Ni2AlAs (Pmc21, #26)
functional: MACE-MPA-0 (machine-learned potential)
compression modulus: 120 GPa

TaMoSe3Te (P3m1, #156), neutral Cu_i, cell size N_atoms = 24
functional: r2SCAN
near-Fermi-level density of states (DOS, window half-width ≈ 0.4 eV): 0.395 states/eV per atom